{"formula": "bcc Mo", "case": "Ru–vacancy pair moving on the Mo sublattice, path: the lowest for long-range travel", "xc": "RPBE", "remark": "a rival form or path lies close; the same calculation in PBEsol missed its lab check", "lowest principal value of the saddle's elastic dipole less the ground state's orientation average (positive if it expands the crystal) [eV]": -3.5, "middle principal value of the saddle's elastic dipole less the ground state's orientation average (positive if it expands the crystal) [eV]": 1.6, "highest principal value of the saddle's elastic dipole less the ground state's orientation average (positive if it expands the crystal) [eV]": 2.0}
{"formula": "α-Al2O3", "case": "Ca_{i} migration, path: the lowest for long-range travel, charge +2", "xc": "GGA-PBEsol", "remark": "not checked against measurements", "lowest principal value of the saddle's elastic dipole less the ground state's orientation average (positive if it expands the crystal) [eV]": -8.9, "middle principal value of the saddle's elastic dipole less the ground state's orientation average (positive if it expands the crystal) [eV]": -1.3, "highest principal value of the saddle's elastic dipole less the ground state's orientation average (positive if it expands the crystal) [eV]": 38.9}
{"formula": "diamond cubic Si", "sg": "Fd-3m", "case": "Hf migration by the interstitial mechanism, path: the lowest for long-range travel, charge +1", "xc": "GGA-PBEsol", "remark": "a change of spin could lower the barrier; the same calculation in r2SCAN missed its lab check", "lowest principal value of the saddle's elastic dipole less the ground state's orientation average (positive if it expands the crystal) [eV]": -5.0, "middle principal value of the saddle's elastic dipole less the ground state's orientation average (positive if it expands the crystal) [eV]": 9.4, "highest principal value of the saddle's elastic dipole less the ground state's orientation average (positive if it expands the crystal) [eV]": 9.4}
{"formula": "BN", "sg": "F-43m", "case": "W migration by the interstitial mechanism, path: the lowest for long-range travel, charge +2", "xc": "r²SCAN", "remark": "a rival form or path lies close; not checked against measurements", "lowest principal value of the saddle's elastic dipole less the ground state's orientation average (positive if it expands the crystal) [eV]": -10.9, "middle principal value of the saddle's elastic dipole less the ground state's orientation average (positive if it expands the crystal) [eV]": -8.0, "highest principal value of the saddle's elastic dipole less the ground state's orientation average (positive if it expands the crystal) [eV]": 4.3}
{"formula": "cubic C", "sg": "Fd-3m, #227", "case": "Si_{i} migration, path: the lowest for long-range travel, charge 0", "xc": "HSE", "remark": "a change of spin could lower the barrier; the same calculation in r2SCAN missed its lab check", "lowest principal value of the saddle's elastic dipole less the ground state's orientation average (positive if it expands the crystal) [eV]": -42.8, "middle principal value of the saddle's elastic dipole less the ground state's orientation average (positive if it expands the crystal) [eV]": 4.6, "highest principal value of the saddle's elastic dipole less the ground state's orientation average (positive if it expands the crystal) [eV]": 26.2}
{"formula": "beta-Si3N4", "sg": "P63/m, #176", "case": "As_{i} migration, path: the lowest for long-range travel along one line, charge -1", "xc": "r²SCAN", "remark": "not checked against measurements", "lowest principal value of the saddle's elastic dipole less the ground state's orientation average (positive if it expands the crystal) [eV]": -12.3, "middle principal value of the saddle's elastic dipole less the ground state's orientation average (positive if it expands the crystal) [eV]": 1.0, "highest principal value of the saddle's elastic dipole less the ground state's orientation average (positive if it expands the crystal) [eV]": 4.0}
{"formula": "CaF2-type CoSi2", "case": "O_{i} migration, path: the lowest for long-range travel", "xc": "r²SCAN", "remark": "not checked against measurements", "lowest principal value of the saddle's elastic dipole less the ground state's orientation average (positive if it expands the crystal) [eV]": -4.6, "middle principal value of the saddle's elastic dipole less the ground state's orientation average (positive if it expands the crystal) [eV]": -1.6, "highest principal value of the saddle's elastic dipole less the ground state's orientation average (positive if it expands the crystal) [eV]": 6.7}
{"formula": "zinc-blende GaP", "case": "C_{i} migration, path: the lowest for long-range travel, charge 0", "xc": "GGA-PBEsol", "remark": "not checked against measurements", "lowest principal value of the saddle's elastic dipole less the ground state's orientation average (positive if it expands the crystal) [eV]": -8.0, "middle principal value of the saddle's elastic dipole less the ground state's orientation average (positive if it expands the crystal) [eV]": 0.9, "highest principal value of the saddle's elastic dipole less the ground state's orientation average (positive if it expands the crystal) [eV]": 5.9}
{"formula": "NiSi2", "sg": "Fm-3m", "case": "B migration by the vacancy mechanism, path: the lowest for long-range travel, on Si's site, paired with a vacancy of Si", "xc": "RPBE", "remark": "not checked against measurements", "lowest principal value of the saddle's elastic dipole less the ground state's orientation average (positive if it expands the crystal) [eV]": -4.3, "middle principal value of the saddle's elastic dipole less the ground state's orientation average (positive if it expands the crystal) [eV]": -3.0, "highest principal value of the saddle's elastic dipole less the ground state's orientation average (positive if it expands the crystal) [eV]": 3.1}
{"formula": "cubic Sc2O3", "sg": "Ia-3", "case": "Li migration by the interstitial mechanism, path: the lowest for long-range travel, charge +1", "xc": "GGA-PBEsol", "remark": "a rival form or path lies close; not checked against measurements", "lowest principal value of the saddle's elastic dipole less the ground state's orientation average (positive if it expands the crystal) [eV]": -4.2, "middle principal value of the saddle's elastic dipole less the ground state's orientation average (positive if it expands the crystal) [eV]": 1.6, "highest principal value of the saddle's elastic dipole less the ground state's orientation average (positive if it expands the crystal) [eV]": 3.2}
{"formula": "monoclinic HfO2", "case": "F–vacancy pair moving on the O sublattice, path: the lowest for long-range travel within one plane, charge +3", "xc": "r²SCAN", "remark": "the pair may not be bound; a rival form or path lies close; not checked against measurements", "lowest principal value of the saddle's elastic dipole less the ground state's orientation average (positive if it expands the crystal) [eV]": -8.7, "middle principal value of the saddle's elastic dipole less the ground state's orientation average (positive if it expands the crystal) [eV]": -1.8, "highest principal value of the saddle's elastic dipole less the ground state's orientation average (positive if it expands the crystal) [eV]": 1.9}
{"formula": "zinc-blende ZnS", "case": "O–vacancy pair moving on the S sublattice, path: the lowest for long-range travel, charge 0", "xc": "HSE", "remark": "a rival form or path lies close; not checked against measurements", "lowest principal value of the saddle's elastic dipole less the ground state's orientation average (positive if it expands the crystal) [eV]": 14.2, "middle principal value of the saddle's elastic dipole less the ground state's orientation average (positive if it expands the crystal) [eV]": 18.7, "highest principal value of the saddle's elastic dipole less the ground state's orientation average (positive if it expands the crystal) [eV]": 24.8}
{"formula": "Au", "sg": "Fm-3m", "case": "Ti migration by the vacancy mechanism, path: the lowest for long-range travel, on Au's site, paired with a vacancy of Au", "xc": "GGA-PBEsol", "remark": "this method missed its lab check", "lowest principal value of the saddle's elastic dipole less the ground state's orientation average (positive if it expands the crystal) [eV]": 0.9, "middle principal value of the saddle's elastic dipole less the ground state's orientation average (positive if it expands the crystal) [eV]": 2.1, "highest principal value of the saddle's elastic dipole less the ground state's orientation average (positive if it expands the crystal) [eV]": 7.4}
{"formula": "body-centered cubic W", "case": "He_{i} migration, path: the lowest for long-range travel", "xc": "GGA-PBEsol", "remark": "this method missed its lab check", "lowest principal value of the saddle's elastic dipole less the ground state's orientation average (positive if it expands the crystal) [eV]": -1.3, "middle principal value of the saddle's elastic dipole less the ground state's orientation average (positive if it expands the crystal) [eV]": 1.3, "highest principal value of the saddle's elastic dipole less the ground state's orientation average (positive if it expands the crystal) [eV]": 1.6}
{"formula": "rutile SnO2", "sg": "P42/mnm", "case": "Cl migration by the interstitial mechanism, path: the lowest for long-range travel along one line, charge +1", "xc": "r²SCAN", "remark": "a rival form or path lies close; not checked against measurements", "lowest principal value of the saddle's elastic dipole less the ground state's orientation average (positive if it expands the crystal) [eV]": -14.8, "middle principal value of the saddle's elastic dipole less the ground state's orientation average (positive if it expands the crystal) [eV]": -9.1, "highest principal value of the saddle's elastic dipole less the ground state's orientation average (positive if it expands the crystal) [eV]": 18.1}
{"formula": "cubic Y2O3", "sg": "Ia-3, #206", "case": "Al_{i} migration, path: the lowest for long-range travel, charge +3", "xc": "GGA-PBEsol", "remark": "not checked against measurements", "lowest principal value of the saddle's elastic dipole less the ground state's orientation average (positive if it expands the crystal) [eV]": -11.5, "middle principal value of the saddle's elastic dipole less the ground state's orientation average (positive if it expands the crystal) [eV]": -1.5, "highest principal value of the saddle's elastic dipole less the ground state's orientation average (positive if it expands the crystal) [eV]": 1.0}
{"formula": "alpha-quartz SiO2", "sg": "P3221", "case": "N migration by the vacancy mechanism, path: the lowest for long-range travel along one line, on O's site, paired with a vacancy of O, charge -1", "xc": "r²SCAN", "remark": "a rival form or path lies close; not checked against measurements", "lowest principal value of the saddle's elastic dipole less the ground state's orientation average (positive if it expands the crystal) [eV]": -14.0, "middle principal value of the saddle's elastic dipole less the ground state's orientation average (positive if it expands the crystal) [eV]": 3.0, "highest principal value of the saddle's elastic dipole less the ground state's orientation average (positive if it expands the crystal) [eV]": 7.4}
{"formula": "monoclinic ZrO2", "case": "Ge_{i} migration, path: the lowest for long-range travel within one plane, charge +4", "xc": "GGA-PBEsol", "remark": "a rival form or path lies close; not checked against measurements", "lowest principal value of the saddle's elastic dipole less the ground state's orientation average (positive if it expands the crystal) [eV]": -13.9, "middle principal value of the saddle's elastic dipole less the ground state's orientation average (positive if it expands the crystal) [eV]": 10.3, "highest principal value of the saddle's elastic dipole less the ground state's orientation average (positive if it expands the crystal) [eV]": 16.7}
{"formula": "hexagonal La2O3", "case": "Si_{i} migration, path: the lowest for long-range travel within one plane, charge 0", "xc": "HSE", "remark": "a rival form or path lies close; not checked against measurements", "lowest principal value of the saddle's elastic dipole less the ground state's orientation average (positive if it expands the crystal) [eV]": -9.5, "middle principal value of the saddle's elastic dipole less the ground state's orientation average (positive if it expands the crystal) [eV]": 1.3, "highest principal value of the saddle's elastic dipole less the ground state's orientation average (positive if it expands the crystal) [eV]": 10.8}
{"formula": "monoclinic Ga2O3", "case": "Ni_{i} migration, path: the lowest for long-range travel along one line, charge +2", "xc": "GGA-PBEsol", "remark": "a rival form or path lies close; the supercell may bias an open shell's anisotropy; not checked against measurements", "lowest principal value of the saddle's elastic dipole less the ground state's orientation average (positive if it expands the crystal) [eV]": -12.8, "middle principal value of the saddle's elastic dipole less the ground state's orientation average (positive if it expands the crystal) [eV]": -5.9, "highest principal value of the saddle's elastic dipole less the ground state's orientation average (positive if it expands the crystal) [eV]": 4.0}
{"formula": "WC-type TaN", "case": "C_{i} migration, path: the lowest for long-range travel", "xc": "GGA-PBEsol", "remark": "a rival form or path lies close; a doubtful electronic state; not checked against measurements", "lowest principal value of the saddle's elastic dipole less the ground state's orientation average (positive if it expands the crystal) [eV]": -20.9, "middle principal value of the saddle's elastic dipole less the ground state's orientation average (positive if it expands the crystal) [eV]": 0.5, "highest principal value of the saddle's elastic dipole less the ground state's orientation average (positive if it expands the crystal) [eV]": 9.4}
{"formula": "cubic BAs", "sg": "F-43m, #216", "case": "O_{i} migration, path: the lowest for long-range travel, charge 0", "xc": "GGA-PBEsol", "remark": "not checked against measurements", "lowest principal value of the saddle's elastic dipole less the ground state's orientation average (positive if it expands the crystal) [eV]": -17.0, "middle principal value of the saddle's elastic dipole less the ground state's orientation average (positive if it expands the crystal) [eV]": -0.8, "highest principal value of the saddle's elastic dipole less the ground state's orientation average (positive if it expands the crystal) [eV]": 12.6}
{"formula": "cubic Al", "sg": "Fm-3m, #225", "case": "W–vacancy pair moving on the Al sublattice, path: the lowest for long-range travel", "xc": "GGA-PBEsol", "remark": "this method missed its lab check", "lowest principal value of the saddle's elastic dipole less the ground state's orientation average (positive if it expands the crystal) [eV]": -3.9, "middle principal value of the saddle's elastic dipole less the ground state's orientation average (positive if it expands the crystal) [eV]": 1.3, "highest principal value of the saddle's elastic dipole less the ground state's orientation average (positive if it expands the crystal) [eV]": 7.5}
{"formula": "fcc Ir", "sg": "Fm-3m, #225", "case": "Nb–vacancy pair moving on the Ir sublattice, path: the lowest for long-range travel", "xc": "r²SCAN", "remark": "a rival form or path lies close; the same calculation in PBEsol missed its lab check", "lowest principal value of the saddle's elastic dipole less the ground state's orientation average (positive if it expands the crystal) [eV]": -4.1, "middle principal value of the saddle's elastic dipole less the ground state's orientation average (positive if it expands the crystal) [eV]": 7.4, "highest principal value of the saddle's elastic dipole less the ground state's orientation average (positive if it expands the crystal) [eV]": 21.3}
{"formula": "sinoite (Si2N2O)", "case": "Zn_{i} migration, path: the lowest for long-range travel along one line, charge 0", "xc": "HSE", "remark": "not checked against measurements", "lowest principal value of the saddle's elastic dipole less the ground state's orientation average (positive if it expands the crystal) [eV]": -3.4, "middle principal value of the saddle's elastic dipole less the ground state's orientation average (positive if it expands the crystal) [eV]": 1.0, "highest principal value of the saddle's elastic dipole less the ground state's orientation average (positive if it expands the crystal) [eV]": 4.7}
{"formula": "4H-SiC", "case": "H_{i} migration, path: the lowest for long-range travel within one plane, charge -1", "xc": "r²SCAN", "remark": "a rival form or path lies close; not checked against measurements", "lowest principal value of the saddle's elastic dipole less the ground state's orientation average (positive if it expands the crystal) [eV]": 1.3, "middle principal value of the saddle's elastic dipole less the ground state's orientation average (positive if it expands the crystal) [eV]": 4.7, "highest principal value of the saddle's elastic dipole less the ground state's orientation average (positive if it expands the crystal) [eV]": 5.3}
{"formula": "rutile GeO2", "sg": "P42/mnm", "case": "Si migration by the vacancy mechanism, path: the lowest for long-range travel along one line, on Ge's site, paired with a vacancy of Ge, charge -4", "xc": "HSE", "remark": "a rival form or path lies close; not checked against measurements", "lowest principal value of the saddle's elastic dipole less the ground state's orientation average (positive if it expands the crystal) [eV]": -3.6, "middle principal value of the saddle's elastic dipole less the ground state's orientation average (positive if it expands the crystal) [eV]": 7.9, "highest principal value of the saddle's elastic dipole less the ground state's orientation average (positive if it expands the crystal) [eV]": 22.3}
{"formula": "cubic Rh", "sg": "Fm-3m, #225", "case": "Ag–vacancy pair moving on the Rh sublattice, path: the lowest for long-range travel", "xc": "GGA-PBEsol", "remark": "this method missed its lab check", "lowest principal value of the saddle's elastic dipole less the ground state's orientation average (positive if it expands the crystal) [eV]": -1.4, "middle principal value of the saddle's elastic dipole less the ground state's orientation average (positive if it expands the crystal) [eV]": 2.4, "highest principal value of the saddle's elastic dipole less the ground state's orientation average (positive if it expands the crystal) [eV]": 14.2}
{"formula": "wurtzite ZnO", "sg": "P63mc, #186", "case": "Be_{i} migration, path: the lowest for long-range travel within one plane, charge +2", "xc": "r²SCAN", "remark": "not checked against measurements", "lowest principal value of the saddle's elastic dipole less the ground state's orientation average (positive if it expands the crystal) [eV]": -6.2, "middle principal value of the saddle's elastic dipole less the ground state's orientation average (positive if it expands the crystal) [eV]": -1.4, "highest principal value of the saddle's elastic dipole less the ground state's orientation average (positive if it expands the crystal) [eV]": -0.1}
{"formula": "MnP-type NiSi", "case": "Ag–vacancy pair moving on the Ni sublattice, path: the lowest for long-range travel", "xc": "r²SCAN", "remark": "a rival form or path lies close; not checked against measurements", "lowest principal value of the saddle's elastic dipole less the ground state's orientation average (positive if it expands the crystal) [eV]": 1.7, "middle principal value of the saddle's elastic dipole less the ground state's orientation average (positive if it expands the crystal) [eV]": 5.8, "highest principal value of the saddle's elastic dipole less the ground state's orientation average (positive if it expands the crystal) [eV]": 8.3}
{"formula": "fcc Ag", "case": "Ru–vacancy pair moving on the Ag sublattice, path: the lowest for long-range travel", "xc": "RPBE", "remark": "a rival form or path lies close; the same calculation in PBEsol missed its lab check", "lowest principal value of the saddle's elastic dipole less the ground state's orientation average (positive if it expands the crystal) [eV]": 0.2, "middle principal value of the saddle's elastic dipole less the ground state's orientation average (positive if it expands the crystal) [eV]": 0.2, "highest principal value of the saddle's elastic dipole less the ground state's orientation average (positive if it expands the crystal) [eV]": 6.3}
{"formula": "zinc-blende AlAs", "case": "O_{i} migration, path: the lowest for long-range travel, charge -2", "xc": "GGA-PBEsol", "remark": "a rival form or path lies close; not checked against measurements", "lowest principal value of the saddle's elastic dipole less the ground state's orientation average (positive if it expands the crystal) [eV]": -8.7, "middle principal value of the saddle's elastic dipole less the ground state's orientation average (positive if it expands the crystal) [eV]": -6.4, "highest principal value of the saddle's elastic dipole less the ground state's orientation average (positive if it expands the crystal) [eV]": 8.7}